At the optB88-vdW//rev-vdW-DF2 level, the surface reaction RhCl(CO)<sub>2</sub>(ads) → RhCl(CO)(ads) + CO(ads) on NH-covered Rh(211) (7.5 NH per nm²) (surface cell area 1.07 nm²) (remark: the same calculation in rev-vdW-DF2 missed its lab check on clean surfaces' barriers; the layer rearranges into a higher form than its reference, and a lower one may exist; an adsorbed state may be short-lived) shows an activation barrier from the adsorbed reactant of 0.21 eV.
According to optB88-vdW//rev-vdW-DF2, the surface step Cu(CH<sub>3</sub>NC(CH<sub>2</sub>)NCH<sub>3</sub>)_ads → Cu_ads + CH<sub>3</sub>NC(CH<sub>2</sub>)NCH<sub>3</sub>_ads on Al/Cu-terminated θ-CuAl<sub>2</sub>(101) (remark: the same calculation in rev-vdW-DF2 missed its lab check; the saddle has no imaginary mode on a rigid slab) has an activation barrier from the adsorbed reactant of 0.48 eV.
At the optB88-vdW//rev-vdW-DF2 level, (CH₃)₂NNH₂* → CH₃N(CH₂)NH₂* + H* on Ir(111) with 2.5 nm⁻² of preadsorbed N,N'-dimethylacetamidinate (1.61 nm² cell, Me-amd: N,N'-dimethylacetamidinate) (remark: the same calculation in rev-vdW-DF2 missed its lab check on clean surfaces' barriers) shows an activation barrier from the adsorbed reactant of 0.87 eV.